Computed values

[r²SCAN] Sc₆RhAs₂ [P6̄2m], (101̄0) facet, 6.3 Å film: surface energy γ = 0.98 J/m^2
[PET-OMAD-S (machine-learned potential)] Rb₂PdBr₄Cl₂ [I4/mmm], (101) facet, 5.9 Å film: surface energy γ = 0.06 J/m^2
[r²SCAN+rVV10+SOC] SrPb₂F₆ [Immm], (001) facet, 6.2 Å film: surface energy γ = 0.43 J/m^2
[r²SCAN+rVV10] Y2Zn6Ge3 [P-62m], (10-10) surface, 19.4 Å film (remark: doubtful: it includes the strain energy of another functional's geometry): surface energy γ = 1.36 J/m^2
[MACE-MPA-0 (machine-learned potential)] CrIr₃ [P6₃/mmc], (0001) facet, 4.3 Å film: surface energy γ = 2.42 J/m^2
[HSE] Ru₂CoNiGe₄ [Cm], (010) facet, 7.5 Å film (remark: doubtful: it includes the strain energy of another functional's geometry): surface energy γ = 1.73 J/m^2
[PET-OMAD-S (machine-learned potential)] La₂AgIn₃ [P3m1], (112̄0) facet, 4.9 Å film: surface energy γ = 0.86 J/m^2
[GGA-PBEsol] Mg₂Zn₃SSe₄ [R3m], (112̄0) facet, 4.0 Å film: surface energy γ = 0.34 J/m^2
[GGA-PBEsol] Li2O [P42/mnm], (001) surface, 18.4 Å film: surface energy γ = 1.22 J/m^2
[BEEF-vdW] RaBe₂P₂ [I4/mmm], (100) facet, 11.3 Å film (remark: doubtful: it includes the strain energy of another functional's geometry): surface energy γ = 0.77 J/m^2
[HSE03] AuCu₂NiSn₂ [C2/m], (100) facet, 13.0 Å film (remark: doubtful: it includes the strain energy of another functional's geometry): surface energy γ = 0.88 J/m^2
[r²SCAN] ZrTi₂WN₂ [Amm2], (010) facet, 3.5 Å film: surface energy γ = 2.28 J/m^2